DFT results

Ta₂Nb₂Ir₅ (space group Immm, No. 71) was studied in DFT-LDA (remark: doubtful: it includes the strain energy of another functional's geometry), where its Ta₄Ir₅–Nb₄Ir₅ mixing energy (I4/mmm endmembers as reference) equals 1.073 meV per atom.